Simulation summary

Mn4Ir2Rh4Pt2Al3Ga [Fmm2] by DFT (r2SCAN) => magnetic moment 1.15 μB/atom